DFT results

Task: estimate the HSE06 result for a nearest-neighbor Sb_Sn–Al_Sn pair in rutile SnO2 (charge +1, spin 1/2, about C1 symmetry, nucleus: Sn with 6 O at 2.06 to 2.10 Å, 4.85 Å from the atom with the most spin).
Answer: site spin magnetisation (Voronoi-cell integration) 0.000 electrons

Task: estimate the HSE06 result for Co on Ti's site in anatase TiO2 in I41/amd (charge -1, spin 2, about Cs symmetry, nucleus: Ti with 6 O at 1.87 to 2.00 Å, 3.78 Å from the atom with the most spin).
Answer: site spin magnetisation (Voronoi-cell integration) 0.017 electrons, s-orbital spin population in the atom's PAW sphere 0.001 electrons, PAW-sphere p spin population of the atom 0.002 electrons and atomic d spin population ρd (PAW sphere) 0.017 electrons

Q: What does HSE06 give for a nearest-neighbor Sc_Hf–Mg_Hf pair in monoclinic HfO2 (charge 0, spin 1/2, about C1 symmetry, nucleus: Hf with 7 O at 2.03 to 2.30 Å, 2.3 Å from the atom with the most spin)?
A: The site spin magnetisation (Voronoi-cell integration) is -0.001 electrons and the atomic d spin population ρd (PAW sphere) is -0.001 electrons.

Task: estimate the PBEsol on HSE06 geometries result for Sb_Y in cubic Y2O3 (charge -3, spin 1/2, on the Y site with 6 O at a mean 2.28 Å, about C2 symmetry, nucleus: Sb with 2 O at 2.15 to 2.16 Å, part of the defect and with the most spin) (remark: this charge is never the stable one).
Answer: site spin magnetisation (Voronoi-cell integration) 0.469 electrons

Task: estimate the HSE06 result for a nearest-neighbor O_C–C_Si pair in 4H-SiC in #186 (4H polytype, charge +1, spin 1/2, on the hexagonal site of C and the quasi-cubic site of Si, about Cs symmetry, nucleus: Si with 4 C at 1.87 to 1.93 Å, 3.04 Å from the atom with the most spin, mean of 2 alike).
Answer: site spin magnetisation (Voronoi-cell integration) 0.018 electrons, s-orbital spin population in the atom's PAW sphere 0.002 electrons, PAW-sphere p spin population of the atom 0.006 electrons and atomic d spin population ρd (PAW sphere) 0.002 electrons

Task: estimate the HSE06 result for a nearest-neighbor O_i–Zr_Si pair in quartz (SiO2) in #154 (charge +1, spin 1/2, about C1 symmetry, nucleus: Si with 4 O at 1.59 to 1.71 Å, 2.52 Å from the atom with the most spin).
Answer: site spin magnetisation (Voronoi-cell integration) 0.004 electrons, s-orbital spin population in the atom's PAW sphere -0.001 electrons and atomic d spin population ρd (PAW sphere) 0.003 electrons

Task: estimate the PBEsol on HSE06 geometries result for Mn_Si in N2 O1 Si2 in #36 (charge -1, spin 2, about C1 symmetry, nucleus: Si with 1 O at 1.64 Å and 3 N at 1.68 to 1.74 Å, 3.0 Å from the atom with the most spin).
Answer: site spin magnetisation (Voronoi-cell integration) 0.015 electrons

Q: What does DD-PBE0 on HSE06 geometries give for a nearest-neighbor V_As–Si_As pair in ZB GaAs (charge +1, spin 1/2, about Cs symmetry, nucleus: Ga with 3 As at 2.40 Å, 4.34 Å from the atom with the most spin, mean of 2 alike) (remark: this charge is never the stable one)?
A: The site spin magnetisation (Voronoi-cell integration) is 0.089 electrons.

Q: What does DD-PBE0 on HSE06 geometries give for Sb_N in wurtzite AlN (charge -1, spin 1/2, about Cs symmetry, nucleus: Sb with 4 Al at 2.36 to 2.41 Å, part of the defect, 2.41 Å from the atom with the most spin)?
A: The site spin magnetisation (Voronoi-cell integration) is 0.000 electrons.

Q: What does HSE06 give for Tc_Si in β-Si3N4 (charge -2, spin 1/2, about C1 symmetry, nucleus: Tc with 5 N at 1.96 to 2.45 Å, part of the defect and with the most spin)?
A: The site spin magnetisation (Voronoi-cell integration) is 0.732 electrons, the s-orbital spin population in the atom's PAW sphere is 0.003 electrons, the PAW-sphere p spin population of the atom is 0.018 electrons and the atomic d spin population ρd (PAW sphere) is 0.636 electrons.

Task: estimate the PBEsol on HSE06 geometries result for a nearest-neighbor O_P–N_P pair in zinc-blende InP (charge 0, spin 1/2, about Cs symmetry, nucleus: P with 4 In at 2.55 to 2.60 Å, 4.44 Å from the atom with the most spin, mean of 2 alike).
Answer: site spin magnetisation (Voronoi-cell integration) 0.018 electrons

Q: What does DD-PBE0 on HSE06 geometries give for N on P's site next to interstitial H in zinc-blende GaP in F-43m (charge 0, spin 1/2, about C3v symmetry, nucleus: P with 4 Ga at 2.35 to 2.36 Å, 5.81 Å from the atom with the most spin, mean of 3 alike)?
A: The site spin magnetisation (Voronoi-cell integration) is 0.019 electrons.

Q: What does DD-PBE0 on HSE06 geometries give for a nearest-neighbor Y_Hf–Y_Hf pair in Hf1 O4 Si1 in #141 (charge 0, spin 1, about C2h symmetry, nucleus: Y with 8 O at 2.13 to 2.45 Å, part of the defect, 2.35 Å from the atom with the most spin, mean of 2 alike)?
A: The site spin magnetisation (Voronoi-cell integration) is -0.010 electrons.

Q: What does DD-PBE0 on HSE06 geometries give for a nearest-neighbor Ge_Ga–Fe_Ga pair in β-Ga2O3 in #12 (charge +1, spin 5/2, on the Ga site with 4 O at a mean 1.84 Å and the Ga site with 6 O at a mean 2.00 Å, about C1 symmetry, nucleus: Fe with 6 O at 1.93 to 2.22 Å, part of the defect and with the most spin)?
A: The site spin magnetisation (Voronoi-cell integration) is 4.320 electrons.

Q: What does HSE06 give for a nearest-neighbor Na_i–Pt_Si pair in Si-I (charge 0, spin 1/2, about C1 symmetry, nucleus: Si with 4 Si at 2.33 to 2.36 Å, 3.96 Å from the atom with the most spin) (remark: the ground state is unsure)?
A: The site spin magnetisation (Voronoi-cell integration) is 0.034 electrons, the s-orbital spin population in the atom's PAW sphere is 0.002 electrons, the PAW-sphere p spin population of the atom is 0.010 electrons and the atomic d spin population ρd (PAW sphere) is 0.002 electrons.

Task: estimate the r²SCAN on HSE06 geometries result for a nearest-neighbor V_O–V_O pair in O4 Si1 Zr1 in #141 (charge -1, spin 1/2, about C2 symmetry, nucleus: O with 1 Si at 1.63 Å and 2 Zr at 2.14 to 2.27 Å, 4.03 Å from the atom with the most spin, mean of 2 alike) (remark: this charge is never the stable one).
Answer: site spin magnetisation (Voronoi-cell integration) 0.005 electrons

Task: estimate the DD-PBE0 on HSE06 geometries result for Ta_i in sapphire (Al2O3) (charge +1, spin 1, about S6 symmetry, nucleus: Ta with 6 O at 2.15 Å and 2 Al at 2.30 Å, part of the defect and with the most spin).
Answer: site spin magnetisation (Voronoi-cell integration) 1.327 electrons

Task: estimate the DD-PBE0 on HSE06 geometries result for a nearest-neighbor Hf_Ge–Al_Ge pair in α-quartz GeO2 (charge 0, spin 1/2, about C1 symmetry, nucleus: Hf with 4 O at 1.91 to 2.03 Å, part of the defect, 2.03 Å from the atom with the most spin) (remark: HSE06, which gave the structure, may spread the hole too far).
Answer: site spin magnetisation (Voronoi-cell integration) -0.005 electrons

Q: What does r²SCAN on HSE06 geometries give for C on O's site next to Ti on Zr's site in monoclinic ZrO2 in P21/c (charge -1, spin 1/2, on the O site with 4 Zr at a mean 2.21 Å, about C1 symmetry, nucleus: Ti with 6 O at 1.91 to 2.42 Å and 1 C at 1.99 Å, part of the defect, 1.99 Å from the atom with the most spin) (remark: this charge is never the stable one)?
A: The site spin magnetisation (Voronoi-cell integration) is -0.023 electrons.

Task: estimate the PBEsol on HSE06 geometries result for Cr_Si in zinc-blende Si0.5Ge0.5 (an ordered alloy, charge 0, spin 1, about Td symmetry, nucleus: Si with 4 Ge at 2.40 Å, 5.53 Å from the atom with the most spin, mean of 6 alike) (remark: may be spin-contaminated).
Answer: site spin magnetisation (Voronoi-cell integration) -0.001 electrons

Q: What does HSE06 give for a nearest-neighbor S_O–Ag_Zn pair in wurtzite ZnO in #186 (charge 0, spin 1/2, about C3v symmetry, nucleus: Ag with 3 O at 2.19 to 2.21 Å and 1 S at 2.32 Å, part of the defect and with the most spin)?
A: The site spin magnetisation (Voronoi-cell integration) is 0.352 electrons, the s-orbital spin population in the atom's PAW sphere is -0.005 electrons, the PAW-sphere p spin population of the atom is 0.005 electrons, the atomic d spin population ρd (PAW sphere) is 0.342 electrons and the f-orbital spin population in the atom's PAW sphere is 0.001 electrons.

Q: What does HSE06 give for a nearest-neighbor V_O–Al_Zr pair in ordered Hf0.5Zr0.5O2 in #7 (polar orthorhombic phase, Hf and Zr in alternate (001) planes, charge 0, spin 1/2, on the O site with 2 Hf and 2 Zr at a mean 2.19 Å, about C1 symmetry, nucleus: Hf with 6 O at 2.03 to 2.23 Å, 3.52 Å from the atom with the most spin)?
A: The site spin magnetisation (Voronoi-cell integration) is 0.186 electrons, the s-orbital spin population in the atom's PAW sphere is 0.003 electrons, the PAW-sphere p spin population of the atom is 0.006 electrons and the atomic d spin population ρd (PAW sphere) is 0.075 electrons.